{"formula": "Ba2SrB2O6", "sg": "C2/m", "case": "neutral Sr-on-Ba antisite (Sr_{Ba}), 33 atoms per supercell", "xc": "DFT (r2SCAN)", "mean outward relaxation of the nearest neighbours around the defect [angstrom]": -0.070, "maximum host-atom displacement [angstrom]": 0.161}
{"formula": "Mo6IrPt", "sg": "Pm-3", "case": "neutral Ir monovacancy (V_{Ir}), 32 atoms per supercell", "xc": "DFT (r2SCAN)", "mean outward relaxation of the nearest neighbours around the defect [angstrom]": -0.072, "maximum host-atom displacement [angstrom]": 0.073}
{"formula": "YSc2Pt9", "sg": "P4/mmm", "case": "neutral Pt monovacancy (V_{Pt}) (site 3 of 4), 24 atoms per supercell", "xc": "DFT (r2SCAN)", "mean outward relaxation of the nearest neighbours around the defect [angstrom]": -0.019, "maximum host-atom displacement [angstrom]": 0.037}
{"formula": "In2Ga5P2As5", "sg": "Cm", "case": "neutral Ga monovacancy (V_{Ga}) (site 5 of 5), 42 atoms per supercell", "xc": "DFT (r2SCAN)", "mean outward relaxation of the nearest neighbours around the defect [angstrom]": -0.238, "maximum host-atom displacement [angstrom]": 0.366}